DFT results

H interstitial defect in the vicinity of the monoclinic HfO2(001)/a-SiO2 interface, depth of 0.9 Å in amorphous SiO2 from interface 1, 1 O neighbor(s) in charge state +1, 1 Si neighbor(s) in charge state -1 | r²SCAN (remark: one site in one model; shallow levels aren't counted) | most stable charge state for EF at the valence band maximum of monoclinic HfO2 1 e | stable charge with the Fermi level at the CBM of monoclinic HfO2 -1 e